DFT results

Mg2FeTeO6 [P1] / r2SCAN+U / main component Vzz of the EFG tensor at Fe: 17.7 ×10²¹ V/m² / EFG asymmetry parameter η at the Fe site: 0.05 / main component Vzz of the EFG tensor at Te: 3.50 ×10²¹ V/m² / EFG asymmetry parameter η at the Te site: 0.13
LaMg3Zn [P21/m] / r2SCAN / main component Vzz of the EFG tensor at La: -5.91 ×10²¹ V/m² / EFG asymmetry parameter η at the La site: 0.83 / magnitude of CQ(La): 29.4 MHz / highest nuclear quadrupole resonance frequency of lanthanum: 5.84 MHz / main component Vzz of the EFG tensor at Zn: -2.09 ×10²¹ V/m² / EFG asymmetry parameter η at the Zn site: 0.83
strontium aluminum germanide (Sr3Al2Ge4) [C2/m] / r2SCAN / main component Vzz of the EFG tensor at Al: 1.66 ×10²¹ V/m² / EFG asymmetry parameter η at the Al site: 0.77 / magnitude of CQ(Al): 5.87 MHz / highest nuclear quadrupole resonance frequency of aluminum: 1.61 MHz
Pd14ZnBi [P4/mmm] / r2SCAN / main component Vzz of the EFG tensor at Zn: -1.01 ×10²¹ V/m² / EFG asymmetry parameter η at the Zn site: 0.00 / magnitude of CQ(Zn): 2.99 MHz / highest nuclear quadrupole resonance frequency of zinc: 0.897 MHz / main component Vzz of the EFG tensor at Bi: -6.60 ×10²¹ V/m² / EFG asymmetry parameter η at the Bi site: 0.00
DyRhGe [Pnma] / r2SCAN / main component Vzz of the EFG tensor at Rh: 5.15 ×10²¹ V/m² / EFG asymmetry parameter η at the Rh site: 0.44 / main component Vzz of the EFG tensor at Ge: 3.65 ×10²¹ V/m² / EFG asymmetry parameter η at the Ge site: 0.41 / magnitude of CQ(Ge): 17.3 MHz / highest nuclear quadrupole resonance frequency of germanium: 2.85 MHz
MgBeO2 [Pna21] / r2SCAN / main component Vzz of the EFG tensor at Mg: 0.95 ×10²¹ V/m² / EFG asymmetry parameter η at the Mg site: 0.31 / magnitude of CQ(Mg): 4.59 MHz / highest nuclear quadrupole resonance frequency of magnesium: 1.35 MHz / main component Vzz of the EFG tensor at Be: -0.092 ×10²¹ V/m² / EFG asymmetry parameter η at the Be site: 0.53
SrO2 [Immm] / r2SCAN / main component Vzz of the EFG tensor at Sr: -4.19 ×10²¹ V/m² / EFG asymmetry parameter η at the Sr site: 0.88 / magnitude of CQ(Sr): 30.9 MHz / highest nuclear quadrupole resonance frequency of strontium: 4.80 MHz / main component Vzz of the EFG tensor at O: 30.2 ×10²¹ V/m² / EFG asymmetry parameter η at the O site: 0.08
copper cobalt sulfide (CuCo4S8) [F-43m] / r2SCAN / main component Vzz of the EFG tensor at Cu: 0.00 ×10²¹ V/m² / main component Vzz of the EFG tensor at Co: -1.63 ×10²¹ V/m² / EFG asymmetry parameter η at the Co site: 0.00 / magnitude of CQ(Co): 16.5 MHz / highest nuclear quadrupole resonance frequency of cobalt: 3.55 MHz
silver aluminum telluride (Ag3AlTe3) [P21/c] / r2SCAN+rVV10 / main component Vzz of the EFG tensor at Al: -1.14 ×10²¹ V/m² / EFG asymmetry parameter η at the Al site: 0.46 / magnitude of CQ(Al): 4.03 MHz / highest nuclear quadrupole resonance frequency of aluminum: 1.16 MHz
CaTeSe2 [P4/mmm] / r2SCAN+rVV10 / main component Vzz of the EFG tensor at Ca: 0.53 ×10²¹ V/m² / EFG asymmetry parameter η at the Ca site: 0.00 / magnitude of CQ(Ca): 0.519 MHz / highest nuclear quadrupole resonance frequency of calcium: 0.111 MHz
calcium cobalt rhodium silicide (CaCoRhSi2) [I-4m2] / r2SCAN / main component Vzz of the EFG tensor at Ca: -1.80 ×10²¹ V/m² / EFG asymmetry parameter η at the Ca site: 0.00 / magnitude of CQ(Ca): 1.77 MHz / highest nuclear quadrupole resonance frequency of calcium: 0.380 MHz / main component Vzz of the EFG tensor at Co: -2.88 ×10²¹ V/m² / EFG asymmetry parameter η at the Co site: 0.00
Y4RuIn3 [P4/mmm] / r2SCAN / main component Vzz of the EFG tensor at Ru: 3.71 ×10²¹ V/m² / EFG asymmetry parameter η at the Ru site: 0.00 / magnitude of CQ(Ru): 41.3 MHz / highest nuclear quadrupole resonance frequency of ruthenium: 12.4 MHz